* Mg$_2$ZnBeTe$_4$ [No. 82]: DFT-HSE06 valence band complexity factor N$_v$*K* from HSE06 1.7, m$_h$* in the lightest direction (HSE06) 0.62 m_e, largest principal hole effective mass (HSE06) 0.65 m_e, minimum same-k energy spacing between the topmost valence band and the next near the valence band maximum in HSE06 0.01 eV, assured HSE06 complexity factor for holes 1.7, assured DOS mass m$_d$* for holes from HSE06 0.91 m_e
* CsBa4Ge3 [I4/mcm], (001) surface: r²SCAN+rVV10 E$_{surf}$ 0.57 J/m²
* ThHfO4 [C2/c]: r²SCAN+rVV10 enthalpy of formation -4.00 eV per atom
* Sc$_5$Zr$_2$B$_{13}$ (31$\bar{1}$) surface [No. 6]: DFT-r2SCAN E$_{surf}$ 2.27 J/m²